First-principles data

Formula & Space group & Case & Functional & Remark & Result & experiment \\
\hline
Hf₂IrRh & Fm3̄m & fixed Y₂IrRh cell & r²SCAN & - & density of states N(E) averaged over approximately EF ± 0.2 eV 0.870 states/eV per atom; average electron speed at the Fermi level 4.525 10⁵ m/s; direction-averaged Drude plasma frequency 5.289 eV; direction-averaged ρλ 9.173 10⁻¹⁶ Ω m² & - \\
HgPb₃STe₃ & R3m & - & MS2 & doubtful: it includes the strain energy of another functional's geometry & ΔHf -0.30 eV atom⁻¹ & - \\
F₄Rb₂V & I4/mmm & (001)-plane biaxial strain: +0.5% & PBEsol+DMFT & - & largest lasting magnetic moment of any d shell in the paramagnetic regime 2.982 μ_B; largest equal-time local magnetic moment of any d shell 3.012 μ_B & - \\
ErFe2Si2 & I4/mmm & -1% biaxial strain in the (001) plane & WC & - & spin polarization near the Fermi level -68.77 %; maximum site-projected spin moment 2.565 μ_B & - \\
Be2CdHgSe4 & I-4 & - & GGA-PBEsol & - & calculated lowest direct bandgap 1.301 eV & - \\
Al₃B₂N₅ & R3m & - & PET-MAD-S 1.6 (machine-learned potential) & - & volume 8.6 Å³ per atom & - \\
Y2IrAgC & P4/mmm & - & r²SCAN & - & volume 19.4 Å³ per atom & - \\
Ca₂In₃Zn & Cm & - & HSE & doubtful: it includes the strain energy of another functional's geometry & ΔHf -0.43 eV atom⁻¹ & - \\
antiperovskite Sr3SnO & Pm-3m & - & BEEF-vdW & - & minimum optical phonon frequency ω_min at the Γ point (imaginary modes negative) 76.21 1/cm & - \\
CSc₂ & I4₁/amd & fixed Sc₂O cell & r²SCAN & - & ρ × λ parallel to the c axis 30.95 10⁻¹⁶ Ω m² & - \\
Ca₂SSe₃TeZn₃ & Cm & - & rev-vdW-DF2 & - & calculated lowest direct bandgap 1.031 eV & - \\
RuRhPtAl3 & Amm2 & +3% biaxial strain in the (001) plane & AM05 & - & density of states N(E) averaged over approximately EF ± 0.2 eV 0.246 states/eV per atom & - \\
Au₃Hf₂Mg & P4/mmm & - & HSE & - & calculated bandgap 0.00 eV & - \\
CuFePd₂ & P4/mmm & -1.5% strain applied along the [001] axis & HSE & doubtful: the cells may be in different spin or electronic states, so their differences needn't come from the stated change & minimum optical phonon frequency ω_min at the Γ point (imaginary modes negative) 90.72 1/cm & - \\
TiPdNiIn & F-43m & - & HSE & - & calculated bandgap 0.00 eV & - \\
NiV & P4/mmm & - & TM & - & ΔHf -0.18 eV atom⁻¹ & - \\
Ca2Cu2SiGe & P-6m2 & - & GGA-PBEsol & - & volume 19.7 Å³ per atom & - \\
TaTe₄ & P4/mcc & shear strain of +3.38% between the [110] and [001] directions & PET-OMat-S (machine-learned potential) & without LO-TO splitting & highest Γ-point phonon frequency 178 1/cm & - \\
ordered Cd₀.₆Hg₀.₄Se & R3m & (101̄0)-plane biaxial strain: -1% & r²SCAN & - & strain energy 1.208 meV atom⁻¹; average in-plane normal stress (+ tensile, − compressive) -0.666 GPa & - \\
AlC₂Hf & P4/mmm & -1.2% strain applied along the [001] axis & r²SCAN & - & volume 11.3 Å³ per atom & - \\
Cd₃Hg₃S₂Se₄ & P3m1 & - & Stillinger-Weber (force field) & - & bulk modulus B 56 GPa & - \\
Co₄Si & I4/m & -1.5% strain applied along the [001] axis & GGA-PBEsol & - & net magnetization 0.82 Bohr magnetons per atom & - \\
Ca₂IN & P6₃/mmc & at p = 0.5 GPa & r²SCAN & - & cell parameter a 3.795 Å; c 14.46 Å; ρ_calc 4.071 g/cm3; ⟨dNN⟩ 2.687 Å & - \\
ordered ZnS₀.₈Te₀.₂ & R3m & at p = 3 GPa & r²SCAN & - & calculated lowest direct bandgap 0.790 eV & - \\
Br₃H₃S₃TiZr₂ & Cm & - & DD-r2SCANH & - & calculated bandgap 2.52 eV & - \\
IrMg₄RhSn₂ & P6̄m2 & - & r²SCAN & - & volume 19.2 Å³ per atom & - \\
NbPt & P4/mmm & - & HISS & - & bulk modulus B 267 GPa & - \\
cubic CaO₃Zr & Pm3̄m & - & GGA-PBEsol & - & minimum optical phonon frequency ω_min at the Γ point (imaginary modes negative) -176.7 1/cm; average ε∞ 4.684; long-wavelength index of refraction (isotropic average) 2.164; birefringence n∥ − n⊥ relative to the optic axis 0.000 & CaO3Zr (orthorhombic perovskite, Pnma): refractive index 2.06 (at 589 nm, greatest principal value) \\
Bi₃S₃SbTe₃ & Pm & -1.6% strain applied along the [010] axis & HSE06+D3(BJ) & - & calculated bandgap 0.86 eV & - \\
double perovskite AlO₆Sr₂Ta & Fm3̄m & at p = 4 GPa & vdW-DF-C09 & - & volume 11.6 Å³ per atom & - \\
FeGa₂Te₄ & P4̄2m & -1.2% strain applied along the [001] axis & r²SCAN & not the ground state & cell parameter a 5.937 Å; c 6.075 Å; ρ_calc 5.473 g/cm3; ⟨dNN⟩ 2.632 Å; shortest Ga–neighbor distance in the first coordination shell 2.647 Å; longest Ga–X distance (X = first-shell neighbor) 2.647 Å & - \\
Cd₂Hg₂SSe₃ & C2 & - & r²SCAN & - & average distance from Se to its 4 nearest neighbors 2.663 Å; average distance from S to its 4 nearest neighbors 2.566 Å & - \\